Computed values

At the rev-vdW-DF2 level, the reaction CH2C(O)CHCO* → CH2C(CH)O* + CO* on Rh(111) (remark: not checked against measurements) shows a reaction energy (each species adsorbed separately) of -0.26 eV.
At the rev-vdW-DF2 level, the reaction CH3Cl* → CH3* + Cl* on Co/Si-terminated CoSi2(110) (remark: not checked against measurements) shows a reaction energy (each species adsorbed separately) of -1.23 eV.
According to optB88-vdW//r²SCAN+rVV10, the reaction MoCl5 → MoCl5* (between the inhibitors) at a full inhibitor layer of C6H6 (bound by C6H6 → C6H5* + ½ H2; 2.7 per nm²) on bare (110) face of tungsten (surface cell area 1.48 nm²) (remark: not checked against measurements; the inhibitors move aside, over an unknown barrier) has a reaction energy (from the separated reactants to the adsorbed products) of -1.76 eV.
At the rev-vdW-DF2//r²SCAN+rVV10 level, the reaction Cl* + H* → HCl (ligand's removal by adsorbed hydrogen; following HCl → Cl* + H*) on Mo(110) surface, no adsorbates or surface termination groups (1.12 nm² supercell) (remark: not checked against measurements) shows a reaction energy (to the separated products) of 2.84 eV.
At the r²SCAN+rVV10 level, the etch step (*O)2SiF2 + CF4(g) → (*O)SiF3 + *OCF3 (CF4 breaking the Si-O back bond) on a-SiO2 with 4.1 F atoms/nm² (attack on the 1.61 Å bond of the Si with pre-reaction bonds to F (1.56, 1.58 Å) and O (1.60, 1.61 Å), in a cell of 1.45 nm²) (remark: not checked against measurements; an adsorbed atom ends beneath the surface; one patch of a glass that a learned potential made; one site of one small amorphous model; the surface is metastable, as it has a lower form) shows a reaction energy (from the separated reactants to the product, at the best site found) of -0.02 eV.
At the r²SCAN on r²SCAN+rVV10 geometries level, the reaction Si-O + H2 → Si-H + H-O of one molecule with one Si-O bond in organosilicate glass (SiCOH) with one methyl group to three Si (modelled as Si30C10O55H30) (at one 1.62 Å bond picked for a low transition state, with the attacked Si bonded to 4 O, and the leaving O to 2 Si at an angle of 122° to the bond) (remark: the same calculation in r2SCAN+rVV10 missed its lab check on reaction energies; the glass is a bond-switching model) shows a reaction energy (from the free gas and the empty glass, negative if favourable) of 0.98 eV.
According to HSE06-D3(BJ)//r²SCAN+rVV10, the etch step (*Si)CF3 → *SiF + CF2(g) (CF2 leaving; once the site has reacted with 2 F2; C in place of the reacting Si atom) on dimerized Si(100)-(2×1) with one terminal Si-F bond per dimer atom (cell area 1.18 nm²) (remark: r2SCAN+rVV10 missed its lab check on desorption; may include the relief of strain in an etched pit; other bonds change too) has a reaction energy (to the separated products) of 1.25 eV and a desorption energy of the gaseous product of 0.26 eV.
At the r²SCAN+rVV10 level, the reaction O-H* + SiHCl3 → O-SiHCl2* + HCl (first ligand exchange) on amorphous InGaZnO4 with 6.9 OH per nm² (1.16 nm² cell) (remark: not checked against measurements; one patch of a glass that a learned potential made) shows a reaction energy (from the separated reactants to the separated products) of -0.69 eV, a reaction energy (from the separated reactants to the separated products, at the best site found) of -0.87 eV, a reaction energy (from the separated reactants to the adsorbed products, before desorption) of -1.18 eV and a desorption energy of the gaseous product of 0.49 eV.
According to optB88-vdW//rev-vdW-DF2, the reaction AlClI3* → AlClI2* + I* on Al/Ni-terminated NiAl(110) (remark: this method puts whole depositions too far uphill; an adsorbate has partly split; a pose with a barely broken bond is lower) has a reaction energy (each species adsorbed separately) of -0.13 eV.
At the optB88-vdW//r²SCAN+rVV10 level, the reaction Hacac → acac* + H* (by O-H scission; Hacac = acetylacetone (enol)) on amorphous TiO2 with 4.1 OH per nm² (1.46 nm² cell) (remark: not checked against measurements; one patch of a glass that a learned potential made) shows a reaction energy (from the separated reactants to the adsorbed products) of -1.33 eV.
At the rev-vdW-DF2 level, the reaction Ru(dmbd)* → Ru(CH3C(CH)C(CH2)CH3)* + H* on Ru(0001) (dmbd: 2,3-dimethylbutadiene) (remark: this method puts whole depositions too far uphill) shows a reaction energy (each species adsorbed separately) of -0.22 eV.
According to rev-vdW-DF2, CH3CH2CH2* → CH3CHCH2* + H* on the Si-terminated tetragonal MoSi2(112) surface (remark: not checked against measurements) has a reaction energy (each species adsorbed separately) of 0.26 eV.
At the r²SCAN+rVV10 level, the reaction O-H* + MoCl5 → O-MoCl4* + HCl at a full inhibitor layer of aniline (bound by aniline + OH* → C6H6N* + H2O; 4.2 per nm²), less one molecule per cell, on Cu2O(100) with 5.6 bridging OH per nm² (a model of copper's native oxide) (1.43 nm² cell) (remark: not checked against measurements) shows a reaction energy (from the separated reactants to the separated products) of -1.02 eV.
At the HSE06-D3(BJ)//r²SCAN+rVV10 level, the reaction O-H* + Hf(NMe2)4 → O-Hf(NMe2)3* + HNMe2 (Hf(NMe2)4 = tetrakis(dimethylamido)hafnium) at a full inhibitor layer of butanethiol (bound by BuSH + OH* → C4H9S* + H2O; 4.1 per nm²), less one molecule per cell, on amorphous MoO3, OH coverage 4.1 nm⁻² (native MoOx model) (surface cell area 1.46 nm²) (remark: not checked against measurements; one patch of a glass that a learned potential made) shows a reaction energy (from the separated reactants to the adsorbed products) of -2.13 eV and a reaction energy (from the separated reactants to the separated products) of -1.17 eV.
At the optB88-vdW//rev-vdW-DF2 level, the surface step CHCHCHCHCCHC* + O* → CCHCHCHCCHC* + OH* on the (111) face of iridium (remark: not checked against measurements) shows a reaction energy (each species adsorbed separately) of 0.16 eV.
At the optB88-vdW//rev-vdW-DF2 level, the reaction AlH3(N(CH3)3)* → AlH3* + N(CH3)3* on Al-terminated θ-CuAl2(001) (remark: this method puts whole depositions too far uphill) shows a reaction energy (each species adsorbed separately) of 0.20 eV.
At the HSE06-D3(BJ)//r²SCAN+rVV10 with a ωB97M-V cluster correction level, the reaction NH2* → NH* + H* (decomposition of an adsorbed fragment; the group's H moves to a surface C atom that is two bonds from its site) at two neighbouring top atoms (C-NH2 and bare C) on otherwise H-terminated 4H-SiC(000-1) (0.98 nm² supercell) (remark: not checked against measurements) shows a reaction energy of -0.36 eV.
According to r²SCAN+rVV10//rev-vdW-DF2, CH3CH(ads) → CH3(ads) + CH(ads) on IrSi(011) with Si termination, axes b < a < c (remark: not checked against measurements) has a reaction energy (each species adsorbed separately) of 0.36 eV.
At the rev-vdW-DF2 level, SiCl3N(C(CH3)(NCH(CH3)2))(CH(CH3)2)* → SiCl2N(C(CH3)(NCH(CH3)2))(CH(CH3)2)* + Cl* on the Ni/Si-terminated NiSi(111) surface (remark: not checked against measurements; a lower, chelated state may have been missed) shows a reaction energy (each species adsorbed separately) of -1.69 eV.
According to r²SCAN+rVV10//rev-vdW-DF2, Ni(cyclo[CCHCHCHCH])* → Ni* + cyclo[CCHCHCHCH]* on Si-terminated NiSi2(111) (remark: this method puts whole depositions too far uphill) has a reaction energy (each species adsorbed separately) of 0.27 eV.
According to RPBE//rev-vdW-DF2, CH3CH2CH2* dissociation into CH3CHCH2* and H* on the Si-terminated C49-TiSi2(021) surface (a < c < b) (remark: not checked against measurements) has a reaction energy (each species adsorbed separately) of 0.56 eV.
At the ωB97M-V//r²SCAN+rVV10 level, the reaction Ru(tmm)(CO)3 → Ru(tmm)(CO)2* + CO (Ru(tmm)(CO)3 = tricarbonyl(trimethylenemethane)ruthenium) on amorphous HfO2 with 6.7 OH/nm² (surface cell area 1.19 nm²) (remark: not checked against measurements; one patch of a glass that a learned potential made) shows a reaction energy (from the separated reactants to the adsorbed products) of 0.09 eV, a reaction energy (from the separated reactants to the separated products) of 0.45 eV and a desorption energy of the gaseous product of 0.36 eV.
According to optB88-vdW//rev-vdW-DF2, SiCH3* → CH3* + Si* on Cu(111) (remark: not checked against measurements) has a reaction energy (each species adsorbed separately) of 1.15 eV.